{"formula": "monoclinic Y4Al2S", "sg": "C2/m, no. 12", "xc": "DFT (r2SCAN)", "magnetic moment [μB/atom]": 0.00}
{"formula": "tetragonal BaFeIrAs2", "sg": "I-4m2, no. 119", "xc": "DFT (r2SCAN)", "magnetic moment [μB/atom]": 0.00}
{"formula": "tetragonal CeTaN2S", "sg": "P4mm, no. 99", "xc": "DFT (r2SCAN)", "magnetic moment [μB/atom]": 0.00}
{"formula": "tetragonal Ta3Mn2Rh", "sg": "P4/mmm, no. 123", "xc": "DFT (r2SCAN)", "magnetic moment [μB/atom]": 0.00}
{"formula": "tetragonal LaMnRhSi2", "sg": "I-4m2, no. 119", "xc": "DFT (r2SCAN)", "magnetic moment [μB/atom]": 0.00}
{"formula": "KLiPuBr5", "sg": "C2/c", "xc": "r2SCAN+U", "magnetic moment [μB/atom]": 0.62}
{"formula": "rhombohedral CaAg4Br8", "sg": "R-3m, no. 166", "xc": "r2SCAN+rVV10", "magnetic moment [μB/atom]": 0.15}
{"formula": "monoclinic MnInSn2Se4", "sg": "P2/m, no. 10", "xc": "r2SCAN+rVV10", "magnetic moment [μB/atom]": 0.00}
{"formula": "Mn2H2I7", "sg": "P1", "xc": "r2SCAN+U+rVV10", "magnetic moment [μB/atom]": 0.82}
{"formula": "orthorhombic ZrCrFe", "sg": "Amm2, no. 38", "xc": "DFT (r2SCAN)", "magnetic moment [μB/atom]": 0.28}
{"formula": "RbCuVCl6", "sg": "C2", "xc": "r2SCAN+U+rVV10", "magnetic moment [μB/atom]": 0.11}
{"formula": "orthorhombic FeCo7", "sg": "Cmmm, no. 65", "xc": "DFT (r2SCAN)", "magnetic moment [μB/atom]": 1.95}
{"formula": "cubic K2CdVCl6", "sg": "Fm-3m, no. 225", "xc": "r2SCAN+U+rVV10", "magnetic moment [μB/atom]": 0.00}
{"formula": "monoclinic CuPtSbO6", "sg": "C2/c, no. 15", "xc": "r2SCAN+U", "magnetic moment [μB/atom]": 0.00}
{"formula": "tetragonal Ni9GaAl2", "sg": "P4/mmm, no. 123", "xc": "DFT (r2SCAN)", "magnetic moment [μB/atom]": 0.23}
{"formula": "trigonal BaMg2MnH8", "sg": "P-3m1, no. 164", "xc": "DFT (r2SCAN)", "magnetic moment [μB/atom]": 0.00}